Simulation summary

Crystal	Case	Functional	Remark	Result
(321) twin boundary in rutile SnO2	-	r2SCAN	-	distance of closest approach between O atoms 2.49 Å; minimum O-Sn distance 2.02 Å; distance of closest approach between Sn atoms 3.16 Å
gaseous O3⁺	doublet, much stretched, cation of: ozone	ωB97X-D3(BJ)	DFT may falsely share the charge between the ion's pieces	shortest O-O distance 1.134 Å; O-O-O angle 117 degrees